Computed values

When Co3 Cu13 Mg6 O26 Rh1 Sb3 (C2) is calculated with r2SCAN+U, the energy above the convex hull of competing phases is 24 meV per atom.

We ran r2SCAN+rVV10 on Bi1 Cs3 Te3 (C2/c) (remark: with spin-orbit coupling) and found that its energy above the convex hull of competing phases is 33 meV per atom.